In diffusion in fcc Ir (bulk); r²SCAN (remark: this method missed its lab check); energy of substitutional In relative to the lowest-energy In configuration there 0.00 eV; energy of the In_Ir–V_Ir pair relative to the most stable In state there 1.32 eV